- MnZrO3 (space group R3c): HSE calculated smallest valence-to-conduction band separation at the same k-point 4.56 eV, calculated band-gap energy (incl. SOC) 4.53 eV
- aluminum phosphate (space group R3c): HSE calculated smallest valence-to-conduction band separation at the same k-point 7.77 eV
- Mg₂(BO₃)(OH) (space group Pna2₁): HSE calculated smallest valence-to-conduction band separation at the same k-point 7.30 eV
- K2NiF4-type Ba₂ZrO₄: HSE calculated smallest valence-to-conduction band separation at the same k-point 4.79 eV
- TiGe2O6 (space group Pbcn): r2SCAN+U calculated smallest valence-to-conduction band separation at the same k-point 3.33 eV
- CsPaSe₃ (space group Pm3̄m): HSEsol calculated smallest valence-to-conduction band separation at the same k-point 1.61 eV, D_calc 6.17 g/cc, ΔE vs. competing phases -32 meV atom⁻¹
- P₃NO₉ (space group Cc): HSE calculated smallest valence-to-conduction band separation at the same k-point 4.22 eV, D_calc 2.51 g/cc, ΔE vs. competing phases 49 meV atom⁻¹
- Cu₃FeRh₄O₉ (space group P6̄m2): r2SCAN+U calculated smallest valence-to-conduction band separation at the same k-point 0.49 eV
- Y₄O₅ (space group Iba2), no spin: r²SCAN calculated smallest valence-to-conduction band separation at the same k-point 0.47 eV
- LiCa₂CuSeS₂ (space group R3m): HSE calculated smallest valence-to-conduction band separation at the same k-point 3.02 eV
- Zn2OS (space group P3): r2SCAN+rVV10 calculated smallest valence-to-conduction band separation at the same k-point 1.29 eV
- vanadium phosphorus trisulfide (space group R3̄): HSE calculated smallest valence-to-conduction band separation at the same k-point 3.18 eV
- zinc-blende cobalt(II) oxide: r2SCAN+U calculated smallest valence-to-conduction band separation at the same k-point 1.50 eV
- Cu₂SnPS₄F (space group P2₁): r2SCAN+rVV10 calculated smallest valence-to-conduction band separation at the same k-point 1.98 eV
- Li5AsO (space group P21/m): HSE calculated smallest valence-to-conduction band separation at the same k-point 2.08 eV, calculated band-gap energy (incl. SOC) 2.06 eV
- Sr3ZrSe5 (space group C2/c): r²SCAN calculated smallest valence-to-conduction band separation at the same k-point 1.92 eV